Calculated properties

* CSi2O6 [C2]: GGA-PBE (remark: without LO-TO splitting) highest-frequency Γ mode without LO–TO splitting 1146 cm^-1
* SnCSi2O8 [Pmmm]: MACE-MPA-0 (machine-learned potential) (remark: without LO-TO splitting) highest-frequency Γ mode without LO–TO splitting 950 cm^-1
* Cu2InScO4 [P-3m1]: GGA-PBEsol (remark: without LO-TO splitting) highest-frequency Γ mode without LO–TO splitting 729 cm^-1
* rock-salt ScN [Fm-3m], fixed HfN cell: PET-MAD-S 1.6 (machine-learned potential) longitudinal wave velocity of the polycrystalline aggregate 9.458 km/s, transverse elastic wave velocity in the polycrystal 6.064 km/s, Debye temperature derived from elastic moduli 875.6 K [observed: unstrained ScN (Fm-3m): Debye temperature = 721 K]